Within DFT-HSE06, a neutral indium-on-aluminum antisite in Al4CuInO8 (F-43m) (56-atom supercell) is found to have a theoretical width of the largest electronic gap close to EF of 1.747 eV and a theoretical energy gap between occupied and unoccupied states of 1.747 eV. A neutral missing selenium atom (site 2 of 3) in a sheet of Ga2In2Se3Te (32-atom cell, chemical potentials of the pure elements) was studied in r²SCAN+D4+SOC (remark: doubtful: it includes the strain energy of another functional's geometry), where its defect formation energy equals 2.4 eV.